Task: estimate the DFT-r2SCAN result for an O atom (bonded to 2 In and 2 Zn at 1.92 to 2.24 Å) in amorphous In-Zn oxide (In:Zn = 1:3) (defect-free, quenched sample 2) (remark: such values missed their lab check; a learned potential made the glass).
Answer: quadrupole coupling C_Q of ¹⁷O 1.92 MHz and field-gradient asymmetry η 0.76